Computed values

formula & symmetry & functional & remark & result \\
\hline
O$_{7}$P$_{2}$Sb & P2$_{1}$, No. 4 & r²SCAN shifted to the HSE06 gap & - & 589 nm absorption coefficient due to k-conserving transitions 17 per μm \\
C$_{26}$H$_{10}$F$_{2}$N$_{4}$Se$_{2}$ & P$\bar{1}$, No. 2 & r²SCAN+rVV10 shifted to the HSE06 gap & - & 589 nm absorption coefficient due to k-conserving transitions 42 per μm \\
TcCl3 & R-3m & r²SCAN+rVV10 shifted to the HSE06 gap & - & 589 nm absorption coefficient due to k-conserving transitions 2.1 per μm; ideal PCE at 0.5 μm absorber thickness (direct transitions only) 24.5 % \\
O$_{8}$SnTaTi$_{2}$ & Cmmm, No. 65 & r²SCAN+U shifted to the HSE06 gap & - & 589 nm absorption coefficient due to k-conserving transitions 5.6 per μm \\
O$_{24}$P$_{6}$Ti$_{3}$V$_{2}$W & R3, No. 146 & r²SCAN+U shifted to the HSE06 gap & - & 589 nm absorption coefficient due to k-conserving transitions 3.5 per μm \\
Cl$_{6}$SnTi & C2/m, No. 12 & r²SCAN+rVV10 shifted to the HSE06 gap & - & 589 nm absorption coefficient due to k-conserving transitions 28 per μm \\
FeHfLi$_{4}$O$_{6}$ & C2, No. 5 & r²SCAN+U shifted to the HSE06 gap & - & 589 nm absorption coefficient due to k-conserving transitions 1.8 per μm \\
AuBr$_{2}$CsF & I4/mmm, No. 139 & r²SCAN shifted to the HSE06 gap + SOC & - & 589 nm absorption coefficient due to k-conserving transitions 35 per μm \\
Ag2PbCuF8 & P-1 & r²SCAN shifted to the HSE06 gap & - & 589 nm absorption coefficient due to k-conserving transitions 37 per μm \\
RbHoSnTe3 & P21/m & r²SCAN+rVV10 shifted to the HSE06 gap & 4f levels left out & 589 nm absorption coefficient due to k-conserving transitions 19 per μm \\
In2Te3 & Cm & r²SCAN+rVV10 shifted to the HSE06 gap & - & 589 nm absorption coefficient due to k-conserving transitions 44 per μm \\
CaLaCr2O6 & Pmn21 & r²SCAN+U shifted to the HSE06 gap & - & 589 nm absorption coefficient due to k-conserving transitions 31 per μm \\